* FrBa2Nb3O10 (P4/mmm): r2SCAN meta-GGA Nb–O nearest-neighbor distance 1.75 Å, Ba–O nearest-neighbor distance 2.76 Å, Fr–O nearest-neighbor distance 3.25 Å
* TiMgSiO5 (No. 9): r2SCAN meta-GGA Si–O nearest-neighbor distance 1.62 Å, Ti–O nearest-neighbor distance 1.84 Å, Mg–O nearest-neighbor distance 2.00 Å
* UTl2S2F2 (No. 12): r2SCAN+rVV10 effective mass of electrons 0.68 m_0
* TlCdMnBr5 (C2/c): r2SCAN+U+rVV10 Mn quadrupolar coupling constant C_Q (absolute value) 13.2 MHz, highest Mn NQR frequency 3.67 MHz
* NbRbTeO6 (No. 74): r2SCAN meta-GGA electron effective mass along the c axis 0.65 m_0, electron mass parallel to the a-axis 0.98 m_0, electron effective mass along b 2.1 m_0
* Hf3PtCu2 intermetallic (No. 164): r2SCAN meta-GGA Hf 5d electron count per atom (filled states) 3.1, Hf 5d-band center vs. E_F (occupied states) -2.67 eV, Pt 5d electron count per atom (filled states) 8.8, Pt 5d-band center vs. E_F (occupied states) -4.60 eV, Cu 3d electron count per atom (filled states) 9.6, Cu 3d-band center vs. E_F (occupied states) -3.53 eV
* Ba2SrPd2 (Immm): r2SCAN meta-GGA mean Ba Bader volume 35.0 Å^3, mean Sr Bader volume 25.8 Å^3, mean Pd Bader volume 40.7 Å^3
* Sc4AsS3 (No. 139): r2SCAN meta-GGA C11 239 GPa, C12 32.9 GPa, C13 33.0 GPa, C33 235 GPa, C44 43.3 GPa, C66 42.4 GPa
* La4S2Br3 (No. 164): r2SCAN+rVV10 width of the energy range where the principal components of Re ε differ in sign 0.64 eV, average imaginary part of the interband relative permittivity (800–2500 nm) 16
* CaLa2Ta2N6 (I4/mmm): r2SCAN meta-GGA mean Ca Bader volume 11.9 Å^3, mean La Bader volume 19.4 Å^3, mean Ta Bader volume 11.1 Å^3, mean N Bader volume 15.0 Å^3
* Nd2Fe15Al2 intermetallic (No. 166): r2SCAN meta-GGA bulk modulus 117 GPa
* NaLaW2O8 (I-4): r2SCAN meta-GGA cohesive energy with SOC 6.31 eV/atom
* Sr4Th3ZrN8 (R-3m): r2SCAN meta-GGA volume per atom 17.3 A^3/atom
* HfZr2Ru5B2 (hafnium zirconium ruthenium boride) (No. 127): r2SCAN meta-GGA zz component of the Hf electric-field-gradient tensor in its principal axis system -3.40 ×10²¹ V/m², quadrupole asymmetry parameter for hafnium 0.00, Hf quadrupolar coupling constant C_Q (absolute value) 277 MHz, highest Hf NQR frequency 59.3 MHz, zz component of the Zr electric-field-gradient tensor in its principal axis system 4.94 ×10²¹ V/m², quadrupole asymmetry parameter for zirconium 0.28
* Hg2Sb3Cl (No. 15): r2SCAN+rVV10 ΔH_f -0.23 eV/atom
* Fe3Ni2Pt2 intermetallic (No. 12): r2SCAN meta-GGA N(E_F) with SOC 0.65 per eV per atom, cohesive energy with SOC 4.93 eV/atom
* TiV4W5 intermetallic (No. 123): r2SCAN meta-GGA 450 nm reflectance 54 %, 550 nm reflectance 55 %, 633 nm reflectance 57 %, 650 nm reflectance 57 %
* Pd4PtAu4 intermetallic (No. 139): r2SCAN meta-GGA mean Pd Bader volume 14.9 Å^3, mean Pt Bader volume 17.0 Å^3, mean Au Bader volume 17.0 Å^3
* Ca8Bi5At (I-4): r2SCAN+rVV10 Ca–Bi nearest-neighbor distance 3.15 Å, Ca–At nearest-neighbor distance 3.38 Å
* CsKYb2P2 (cesium potassium ytterbium phosphide) (No. 99): r2SCAN+rVV10 K quadrupolar coupling constant C_Q (absolute value) 1.57 MHz, highest K NQR frequency 0.785 MHz
* K2NaRuF6 (potassium sodium ruthenium fluoride) (No. 14): r2SCAN meta-GGA zz component of the K electric-field-gradient tensor in its principal axis system 1.34 ×10²¹ V/m², quadrupole asymmetry parameter for potassium 0.35, K quadrupolar coupling constant C_Q (absolute value) 1.95 MHz, highest K NQR frequency 0.995 MHz, zz component of the Na electric-field-gradient tensor in its principal axis system -0.073 ×10²¹ V/m², quadrupole asymmetry parameter for sodium 0.35
* K3GaS3 (P21/c): r2SCAN+rVV10 K 3p electron count per atom (filled states) 6.0, centroid of the occupied K 3p PDOS (E_VBM = 0) -12.94 eV, Ga 4s electron count per atom (filled states) 0.9, centroid of the occupied Ga 4s PDOS (E_VBM = 0) -6.80 eV, Ga 4p electron count per atom (filled states) 1.8, S 3p electron count per atom (filled states) 5.0
* Y4As3 (yttrium arsenide) (No. 166): r2SCAN+rVV10 mean Y Bader volume 21.1 Å^3, mean As Bader volume 33.8 Å^3
* ScTa4S8 (P63/mmc): r2SCAN meta-GGA imaginary part of the interband dielectric function at 0.5 eV 3.2, imaginary part of the interband dielectric function at 0.75 eV 1.8, imaginary part of the interband dielectric function at 1 eV 1.4, imaginary part of the interband dielectric function at 1.25 eV 1.6, imaginary part of the interband dielectric function at 1.5 eV 2.8, imaginary part of the interband dielectric function at 2 eV 9.0
* MoW3Te2Se6 (No. 156): r2SCAN+rVV10 shifted to the HSE06 gap refractive index at 589 nm (E ⊥ c) 4.56, n (E ∥ c, λ = 589 nm) 3.52
* EuNi5 intermetallic (No. 191): r2SCAN meta-GGA 400–700 nm absorption cross section per volume of a sphere in water in the small-particle limit 17 μm²/μm³, 700–1350 nm absorption cross section per volume of a sphere in water in the small-particle limit 4.7 μm²/μm³
* Pd9Ag2Sn (P4/mmm): r2SCAN meta-GGA Sn 5p electron count per atom (filled states) 2.4, Sn 5p-band center vs. E_F (occupied states) -4.31 eV
* N2H8TeBr6 (No. 225): r2SCAN+rVV10 m*_DOS (electrons) 0.94 m_0, electron effective density of states (Nc) at 300 K 2.3e+19 per cm³, energy difference between the first and second conduction bands 1.26 eV, hole effective mass 1.5 m_0, density of states effective mass of holes 7.3 m_0, valence band effective density of states N_v at 300 K 4.9e+20 per cm³
* C7H13Cl2N3O2 (No. 4): r2SCAN+rVV10 b-axis hole mass m_h,b 7.5 m_0, effective mass of holes in the [101] direction 13 m_0
* RbKPuF6 (rubidium potassium plutonium fluoride) (No. 163): r2SCAN meta-GGA ΔH_f -3.51 eV/atom
* Pt2NiAl (Cmmm): r2SCAN meta-GGA (remark: metallic, and in good metals electrons carry most of the heat) bulk-to-shear modulus ratio 2.41, P-wave velocity V_P 4.86 km/s, transverse elastic wave velocity v_t 2.51 km/s, Debye sound velocity v_D 2.81 km/s, Debye temperature (Θ_D) 351 K, minimum phonon thermal conductivity 0.97 W m-1 K-1
* Zr2Ti3Ir (R-3m): r2SCAN meta-GGA Ti–Ir nearest-neighbor distance 2.59 Å, Zr–Ti nearest-neighbor distance 3.01 Å